First-principles data

At the PET-MAD-S 1.6 (machine-learned potential) level, CuPt-ordered In0.5Ga0.5Sb in R3m (-2.4% biaxial strain in the (0001) plane) shows a volume of 30.9 Å³ per atom.